First-principles data

compound  case  theory  remark  result
bromellite (BeO)  Li substituting for Be (Li_Be), in its lowest form at each charge  HSE06  not checked against measurements  hydrostatic strain-induced shift in formation energy for charge state q = +1 at ΔV/V = -1.5%, with EF at the valence band maximum 138 meV; hydrostatic strain-induced shift in formation energy for charge state q = +1 at ΔV/V = +1.5%, with EF at the valence band maximum -142 meV; strain-induced shift in formation energy under -2% in-plane biaxial strain on (001), q = +1, EF = E_VBM 340 meV; strain-induced shift in formation energy under +2% in-plane biaxial strain on (001), q = +1, EF = E_VBM -301 meV; ΔE_form (-1% strain, uniaxial stress ∥ [100], q = +1, EF at VBM, most stable orientation) 39 meV; ΔE_form (+1% strain, uniaxial stress ∥ [100], q = +1, EF at VBM, most stable orientation) -78 meV
an O vacancy with added H near the interface of amorphous Al2O3 on amorphous InGa3Zn2O8  5.2 Å into the amorphous Al2O3 from interface 1  r2SCAN  one site in one model; not checked against measurements  binding energy of H relative to a free H atom (positive if bound), charge state +1 before and after binding 3.98 eV